Computed values

Calculations on ScGa2Cu3O6 (C2/m) with r2SCAN meta-GGA yield an average lattice thermal conductivity at room temperature of 19.68 W/m-K and an average lattice thermal conductivity of the isotopically pure crystal at room temperature of 19.92 W/m-K.
With r2SCAN meta-GGA, we obtain for BaCaW2O8 (I-4) (remark: doubtful) an effective mass of electrons of 2.19 m₀.
Calculations on CoCu4Sn (F-43m) with HSE06 hybrid DFT (remark: not the ground state) yield a formation energy of 0.02 eV/atom.
With HSE06 hybrid DFT, we obtain for CoSn2 (I4/mcm) (remark: without LO-TO splitting) a highest Γ-point phonon frequency of 235 cm⁻¹.
With DFT-LDA, we obtain for BaAlGaO4 (P1) a formation energy of -2.96 eV/atom.
Calculations on TiV2CN2 (P3m1) (on the lattice of TiW2CN2) with BEEF-vdW yield a near-E_F spin polarization of -18.27 % and a largest single-site spin moment (m_max) of 0.600 Bohr magnetons.
With BEEF-vdW, we obtain for In3Sn (I4/mmm) (remark: doubtful) a density of states within about 0.2 eV of the Fermi energy of 0.473 states/eV per atom.
With DFT (PBEsol), we obtain for Pb4HgSe2Te3 (R3m) an effective mass of electrons of 0.17 m₀.
Calculations on NiCuGaAl (F-43m) with RPA@r2SCAN yield a formation energy of -0.32 eV/atom.
Calculations on Mg2SiGeSb4 (I-4) with PET-OMat-S (machine-learned potential) yield a formation energy of -0.04 eV/atom.
Calculations on TaNb3Mo4 (Pmmm) (+0.8% uniaxial strain along [010]) with DFT-LDA yield a density of states within about 0.2 eV of the Fermi energy of 0.617 states/eV per atom.
With r2SCAN meta-GGA, we obtain for Hf2VTiN4 (Pmm2) a net magnetization of 0.22 μB per atom.
With PET-OMat-S (machine-learned potential), we obtain for Mg6Zn2N (Fm-3m) a min. optical phonon freq. at Γ (imag. as negative) of 71.66 cm⁻¹.
With r2SCAN meta-GGA, we obtain for Ti3V2WRh3Ga3 (Imm2) a mean interatomic distance between tungsten and its 8 nearest neighbouring atoms of 2.660 angstrom.
Calculations on Cu2BrI (P42cm) with rVV10 yield a harmonic mean of the directional hole effective masses of 0.796 m₀.
Calculations on In3PAsSb (C2221) with r2SCAN meta-GGA (remark: doubtful: the gap is so narrow that the bands may be inverted) yield a harmonic mean of the directional hole effective masses of 0.056 m₀.
Calculations on BaSeSO6 (R3) with rVV10 yield a Debye temperature derived from elastic moduli of 130.1 K.
With HSE06 hybrid DFT, we obtain for Ge3Si5 (R3m) (-0.8% uniaxial strain along [0001]) a computed energy gap of 1.01 eV.
With DFT (PBEsol), we obtain for Pb3Ge2S2Se3 (R3m) (remark: doubtful: the gap is so narrow that the bands may be crossed or inverted) a computed min. direct gap of 0.133 eV.
With DFT (PBEsol), we obtain for In2GaGe3 (Pm) (remark: doubtful: the differences between the cells may be largely numerical noise or rounding) a max. Γ phonon freq. (computed cell) of 154.0 cm⁻¹.
Calculations on Ti6Li2ZnSn3 (C2/m) with PET-OMat-S (machine-learned potential) yield a V/N of 17.4 Å³/atom.
With r2SCAN meta-GGA, we obtain for Cd2GeSe4 (I-42m) (+1.6% biaxial strain in the (001) plane) an a of 6.264 angstrom, a lattice constant c of 10.34 angstrom, a density ρ of 5.019 g/cm3, an average nearest-neighbor distance ⟨d_NN⟩ of 2.453 angstrom, a minimum first-shell distance around Se of 2.367 angstrom and a longest Se–X distance (X = first-shell neighbor) of 2.666 angstrom.
With RPA@r2SCAN, we obtain for MgCdS2 (P-4m2) a formation energy referenced to the F-43m phases of MgS and CdS of 7.903 meV/atom.
Calculations on Cu3Si (I4/mmm) with DFT (PBEsol) yield a basal-plane resistivity scaling figure of merit (ρ_0λ) of 8.856 10⁻¹⁶ Ω m² and a ρλ along the c-axis of 10.77 10⁻¹⁶ Ω m².